amorphous In-Ga-Zn-O (In:Ga:Zn = 1:4:1), Ga atom (neighbours O at 1.89, 1.93, 2.02 and 2.06 Å; H at 1.60 Å; nearest metal In at 3.05 Å; 1.6 Å from the defect) at an O vacancy holding one H (charge +1; as H on metal; the missing O was bonded to 2 Ga; nearest metals Ga at 1.8 Å, Ga at 2.4 Å, Zn at 2.7 Å, Ga at 2.9 Å and Zn at 3.0 Å) by HSE06 on r²SCAN geometries (remark: such values missed their lab check; a learned potential made the glass) → ⁷¹Ga QCC (C_Q) -19.6 MHz, quadrupolar asymmetry 0.38
a-Ga-Zn-O (cation ratio Ga:Zn = 1:1), Ga atom (bonded to 4 O; 3.39 Å from the defect) at an O vacancy holding two H (charge +2; as one H on metal and a hydroxyl; the missing O was bonded to 2 Ga and 1 Zn; nearest metals Ga at 1.8 Å, Zn at 2.2 Å, Ga at 2.9 Å, Zn at 3.1 Å and Ga at 3.2 Å) by r²SCAN (remark: such values missed their lab check; a learned potential made the glass) → ⁷¹Ga QCC (C_Q) -19.0 MHz, quadrupolar asymmetry 0.53
Ga<sub>2</sub>O<sub>3</sub> in the amorphous state, Ga atom (bonded to 5 O; 2.94 Å from the defect) at an O vacancy with one H 2.3 Å away (charge -1; as H on metal; the missing O was bonded to 3 Ga; the metals nearest to the vacant site are Ga at 1.0 Å, Ga at 1.7 Å, Ga at 3.0 Å, Ga at 3.5 Å and Ga at 3.6 Å) by r²SCAN (remark: such values missed their lab check; a learned potential made the glass; metals trap two of the electrons; includes a lasting rearrangement of the glass) → ⁷¹Ga QCC (C_Q) -8.3 MHz, quadrupolar asymmetry 0.63
amorphous In-Ga-Zn-O (In:Ga:Zn = 3:2:1), Ga atom (bonded to 5 O; 2.69 Å from the defect) at interstitial H (charge +1; as a hydroxyl; nearest metals Ga at 2.4 Å, In at 2.6 Å, Ga at 2.7 Å, Ga at 2.7 Å and In at 3.2 Å) by r²SCAN (remark: such values missed their lab check; a learned potential made the glass) → ⁷¹Ga QCC (C_Q) 16.6 MHz, quadrupolar asymmetry 0.69
a-Ga-Zn-O (cation ratio Ga:Zn = 5:1), Ga atom (bonded to 4 O; 3.10 Å from the defect) at interstitial H (charge +1; as a hydroxyl; nearest metals Ga at 2.3 Å, Ga at 2.8 Å, Ga at 2.9 Å, Zn at 2.9 Å and Ga at 3.1 Å) by HSE06 on r²SCAN geometries (remark: such values missed their lab check; a learned potential made the glass; the sign means little, as η is near 1) → ⁷¹Ga QCC (C_Q) -16.4 MHz
amorphous In-Ga-Zn oxide (In:Ga:Zn = 1:2:1), Ga atom (bonded to 5 O; 3.50 Å from the defect) at an O vacancy with one H 3.9 Å away (charge -1; as H on metal; the missing O was bonded to 2 Ga and 1 Zn; the metals nearest to the vacant site are Ga at 1.3 Å, Ga at 2.1 Å, In at 2.1 Å, Ga at 3.3 Å and Ga at 3.4 Å) by HSE06 on r²SCAN geometries (remark: such values missed their lab check; a learned potential made the glass; metals trap two of the electrons, and in HSE06 such forms are almost never as stable as charge +1) → ⁷¹Ga QCC (C_Q) 12.9 MHz
amorphous Ga-Zn oxide (Ga:Zn = 2:1), Ga atom (bonded to 4 O; 3.36 Å from the defect) at interstitial H (charge -1; as H on metal; nearest metals Zn at 1.7 Å, Ga at 1.7 Å, Ga at 3.2 Å, Ga at 3.3 Å and Ga at 3.4 Å) by r²SCAN (remark: such values missed their lab check; a learned potential made the glass; usually not the lowest form at this charge; includes a lasting rearrangement of the glass) → ⁷¹Ga QCC (C_Q) 24.0 MHz, quadrupolar asymmetry 0.54
a-Ga-Zn-O (cation ratio Ga:Zn = 1:5), Ga atom (bonded to 5 O at 1.84 to 2.11 Å), sample 3, generated by quenching, no defect introduced by r²SCAN (remark: such values missed their lab check; a learned potential made the glass) → ⁷¹Ga QCC (C_Q) 8.2 MHz, quadrupolar asymmetry 0.19
a-In-Ga-O (cation ratio In:Ga = 1:2), Ga atom (bonded to 5 O; to 4 O without the defect; 3.36 Å from the defect) at an O vacancy with one H 3.6 Å away (charge -1; as H on metal; the missing O was bonded to 1 In and 2 Ga; the metals nearest to the vacant site are In at 1.5 Å, Ga at 1.7 Å, In at 2.5 Å, Ga at 3.0 Å and Ga at 3.3 Å) by r²SCAN (remark: such values missed their lab check; a learned potential made the glass; metals trap two of the electrons, and in HSE06 such forms are almost never as stable as charge +1) → ⁷¹Ga QCC (C_Q) -17.8 MHz, quadrupolar asymmetry 0.77
amorphous In-Ga-Zn-O (In:Ga:Zn = 2:1:3), Ga atom (bonded to 5 O; 3.79 Å from the defect) at interstitial H (charge -1; as H on metal; nearest metals Zn at 1.7 Å, Ga at 1.8 Å, In at 2.6 Å, Ga at 3.0 Å and Zn at 3.0 Å) by LAK on r²SCAN geometries (remark: such values missed their lab check; a learned potential made the glass; usually not the lowest form at this charge) → ⁷¹Ga QCC (C_Q) 11.4 MHz
amorphous In-Ga-Zn-O (In:Ga:Zn = 3:1:2), Ga atom (bonded to 4 O; 3.95 Å from the defect) at an O vacancy holding two H (charge +2; as one H on metal and a hydroxyl; the missing O was bonded to 1 In and 2 Zn; nearest metals Zn at 1.9 Å, Zn at 2.0 Å, In at 2.1 Å, In at 3.3 Å and Ga at 3.4 Å) by LAK on r²SCAN geometries (remark: such values missed their lab check; a learned potential made the glass) → ⁷¹Ga QCC (C_Q) 14.4 MHz
a-In-Ga-O (cation ratio In:Ga = 1:1), Ga atom (bonded to 4 O; 3.20 Å from the defect) at an O vacancy holding one H (charge -1; as H on metal; the missing O was bonded to 2 In and 1 Ga; nearest metals Ga at 1.5 Å, In at 1.8 Å, In at 2.3 Å, Ga at 3.0 Å and Ga at 3.3 Å) by LAK on r²SCAN geometries (remark: such values missed their lab check; a learned potential made the glass; it may ionize in a larger cell; metals trap two of the electrons, and in HSE06 such forms are almost never as stable as charge +1) → ⁷¹Ga QCC (C_Q) 23.3 MHz
amorphous In-Ga oxide (In:Ga = 2:1), Ga atom (with a share of the trapped electrons; neighbours O at 1.93, 1.93, 2.01 and 2.05 Å; nearest metal In at 2.86 Å; 1.86 Å from the defect) at an O vacancy (charge 0; the missing O was bonded to 1 In and 2 Ga; nearest metals In at 1.5 Å, Ga at 1.9 Å, In at 3.2 Å, Ga at 3.2 Å and Ga at 3.4 Å) by LAK on r²SCAN geometries (remark: such values missed their lab check; a learned potential made the glass; includes a lasting rearrangement of the glass) → ⁷¹Ga QCC (C_Q) -11.3 MHz, quadrupolar asymmetry 0.56
amorphous In-Ga-Zn-O (In:Ga:Zn = 1:1:2), Ga atom (bonded to 4 O; 3.18 Å from the defect) at interstitial H (charge +1; as a hydroxyl; nearest metals Zn at 2.3 Å, Zn at 2.4 Å, Ga at 2.8 Å, Zn at 3.1 Å and Ga at 3.2 Å) by r²SCAN (remark: such values missed their lab check; a learned potential made the glass) → ⁷¹Ga QCC (C_Q) 20.1 MHz, quadrupolar asymmetry 0.42
a-In-Ga-O (cation ratio In:Ga = 1:5), Ga atom (bonded to 4 O at 1.82 to 1.92 Å), sample 4, generated by quenching, no defect introduced by r²SCAN (remark: such values missed their lab check; a learned potential made the glass) → ⁷¹Ga QCC (C_Q) 24.6 MHz, quadrupolar asymmetry 0.68
amorphous In-Ga-Zn oxide (In:Ga:Zn = 5:1:6), Ga atom (bonded to 4 O; 3.14 Å from the defect) at interstitial H (charge -1; as H on metal; nearest metals In at 1.8 Å, Ga at 2.2 Å, Zn at 2.6 Å, Zn at 2.7 Å and Ga at 2.9 Å) by r²SCAN (remark: such values missed their lab check; a learned potential made the glass; usually not the lowest form at this charge; the sign means little, as η is near 1) → ⁷¹Ga QCC (C_Q) 22.7 MHz, quadrupolar asymmetry 0.97
a-Ga-Zn-O (cation ratio Ga:Zn = 1:2), Ga atom (neighbours O at 1.82, 1.83 and 1.85 Å; H at 1.71 Å; nearest metal Zn at 3.07 Å; 1.71 Å from the defect) at an O vacancy holding one H (charge +1; as H on metal; the missing O was bonded to 3 Ga; nearest metals Ga at 1.8 Å, Ga at 1.9 Å, Ga at 2.5 Å, Zn at 3.4 Å and Zn at 3.6 Å) by r²SCAN (remark: such values missed their lab check; a learned potential made the glass; includes a lasting rearrangement of the glass) → ⁷¹Ga QCC (C_Q) 22.9 MHz, quadrupolar asymmetry 0.56
amorphous In-Ga-Zn-O (In:Ga:Zn = 2:3:1), Ga atom (neighbours O at 1.82, 1.83 and 1.83 Å; H at 1.64 Å; nearest metal Ga at 3.14 Å; 1.64 Å from the defect) at an O vacancy holding two H (charge +2; as one H on metal and a hydroxyl; the missing O was bonded to 1 In and 2 Ga; nearest metals Ga at 1.9 Å, In at 2.1 Å, Ga at 2.5 Å, In at 3.1 Å and Ga at 3.5 Å) by LAK on r²SCAN geometries (remark: such values missed their lab check; a learned potential made the glass; the sign means little, as η is near 1) → ⁷¹Ga QCC (C_Q) 7.0 MHz, quadrupolar asymmetry 0.97
amorphous In-Ga-Zn oxide (In:Ga:Zn = 1:3:6), Ga atom (bonded to 4 O; 3.72 Å from the defect) at an O vacancy holding one H (charge -1; as H on metal; the missing O was bonded to 1 Ga and 3 Zn; nearest metals Zn at 1.5 Å, Ga at 1.7 Å, Zn at 2.0 Å, Zn at 2.3 Å and Ga at 3.4 Å) by r²SCAN (remark: such values missed their lab check; a learned potential made the glass; metals trap two of the electrons, and in HSE06 such forms are almost never as stable as charge +1) → ⁷¹Ga QCC (C_Q) 20.2 MHz, quadrupolar asymmetry 0.44
amorphous In-Ga-Zn-O (In:Ga:Zn = 2:1:2), Ga atom (bonded to 4 O at 1.80 to 1.98 Å), sample 6, generated by quenching, no defect introduced by HSE06 on r²SCAN geometries (remark: such values missed their lab check; a learned potential made the glass) → ⁷¹Ga QCC (C_Q) 29.9 MHz